Q: What does GGA-PBEsol give for CaZn2 (Imma) (at a pressure of 3 GPa)?
A: The average volume per atom is 19.1 Å³ per atom.

Task: estimate the DFT-LDA result for Ga3AsSb2 (P3m1) (+2% biaxial strain in the (0001) plane).
Answer: average volume per atom 26.6 Å³ per atom